DFT results

| compound | space group | system | theory | remark | calculated band gap [eV] |
|---|---|---|---|---|---|
| Mg3Al2O6 | R3m | - | DFT-PBEsol | - | 3.57 |
| SnZnSc2O6 | #146 | +1% uniaxial deformation along [0001] | evGW0@r2SCAN | - | 5.33 |
| Ag5Mg | #189 | - | DFT (r2SCAN) | - | 0.00 |
| TiSi2C3 | #119 | - | DFT-PBEsol | - | 0.75 |
| SnCdS3 | #148 | constrained to the ZnSnS3 lattice | HSE06+D3(BJ) | - | 2.07 |
| Ga3Ni2Co | #123 | P = 2 GPa | hybrid DFT (HSE06) | - | 0.00 |
| KCa2TaO5 | Immm | - | CAM-B3LYP | - | 7.97 |
| PbGe7 | #156 | - | hybrid DFT (HSE06) | - | 0.00 |
| Al5GaAs6 | #21 | constrained to the GaAl5P6 lattice | TASK | - | 2.21 |
| antiperovskite Mg3NBi | - | - | sX-LDA | - | 0.76 |
| InAl2P2As | I-4m2 | -4.5% biaxial strain in the (110) plane, other dimensions held | SG4 | - | 0.97 |
| Bi2Ru3Ti2 | #160 | constrained to the Ti2Ru3Sb2 lattice | DD-PBE0 | - | 0.49 |
| GaTlNa2Se6 | #8 | - | DFT-PBEsol | doubtful: the gap is so narrow that the bands may be crossed or inverted | 0.06 |
| MoWV2Ta2 | #99 | - | HISS | - | 0.00 |
| Al3Ni5 | #65 | - | PBEsol+DMFT | - | 0.00 |
| Cu3TlO2 | #3 | - | HSE12 | - | 1.02 |